When In3GaSe3S [Pmc21] is calculated with PET-OMat-S+D3(BJ) (machine-learned potential), the ΔH_f is -0.5 eV atom⁻¹.